{"formula": "cubic RhNaO2", "sg": "Fd-3m, cubic", "case": "element: Na, temperature: 1200, vacancies: 2", "xc": "PET-MAD, by classical dynamics", "remark": "an upper limit", "log₁₀ of the sodium self-diffusion coefficient (or its upper limit) from molecular dynamics with a universal machine-learning potential at 1200 K with 2% of Na sites vacant [cm²/s]": -7.97, "log10 partial ionic conductivity of sodium at 1200 K with 2% of Na sites unoccupied (MD with a universal ML force field, value or upper bound) [S/cm]": -3.23}